Calculated properties

## oxygen vacancy in 3:1:2 amorphous In-Hf-Zn oxide (In:Hf:Zn cation ratio), site average
hybrid DFT (HSE06) results
remark: a learned potential made the glass; not checked against measurements
lowest single-step vacancy migration energy, charge state +2: 0.54 eV

## H_i defect in amorphous In-Ga-Mg oxide, cation ratio In:Ga:Mg = 1:1:1, site average
HSE06 (relaxed in HSE06) results
remark: a learned potential made the glass; not checked against measurements; in r2SCAN it would probably ionise first at some sites
smallest activation energy for an elementary H jump between metal cations, charge state -1: 0.87 eV